First-principles data

ordered ZnSnAs$_{1.5}$Sb$_{0.5}$ [C2] (ε$_{biax}$ = -1.6% in the (001) plane) was studied in PET-MAD-S 1.6 (machine-learned potential), where its lowest optical phonon at the zone centre (negative if imaginary) equals 64.17 cm⁻¹.
Within SevenNet-l3i5 (machine-learned potential), AgTi$_{4}$ [I4/mmm] is found to have a formation energy of -0.04 eV per atom.
Within EAM (force field), AlAg$_{8}$ [I4/mmm] (ε$_{biax}$ = -3% in the (110) plane) is found to have a volume of 16.8 Å³ per atom.
CaBaAsF [P4/nmm] was studied in HSE (remark: without LO-TO splitting), where its highest zone-center phonon frequency equals 258 cm⁻¹.
ordered Sn$_{0.4}$Ge$_{0.6}$S$_{0.4}$Te$_{0.6}$ [Cm] (-1% axial strain in the [100] direction) was studied in HSE, where its lowest optical phonon at the zone centre (negative if imaginary) equals 33.09 cm⁻¹.
Within rVV10, LaH$_{2}$I [R-3m] (strained +3% in shear between [11-20] and [1-100]) is found to have a lowest optical phonon at the zone centre (negative if imaginary) of 35.92 cm⁻¹.
Within HSE, chromium hexafluoride (CrF$_{6}$) [R-3] is found to have a computed band gap of 3.39 eV.
rocksaline MoMgN$_{2}$ (strained +4.5% in shear between [0001] and [11-20]) was studied in r²SCAN, where its static dielectric constant equals 15.6.
CuPdPtHf [I-4m2] (ε$_{biax}$ = +2.4% in the (001) plane) was studied in GGA-PBEsol, where its lowest optical phonon at the zone centre (negative if imaginary) equals 123.1 cm⁻¹.
ordered Ba$_{0.5}$Sr$_{0.25}$Ca$_{0.25}$O [P2/m] was studied in GGA-PBEsol, where its static dielectric constant equals 52.4.
Within DD-PBE0, ordered Cd$_{0.4}$Zn$_{0.6}$S$_{0.4}$Se$_{0.6}$ [Imm2] (-2.25% axial strain in the [010] direction) is found to have a computed smallest direct gap of 2.085 eV.
Ga$_{2}$ZnPdY [I-4m2] was studied in r²SCAN, where its volume equals 18.1 Å³ per atom.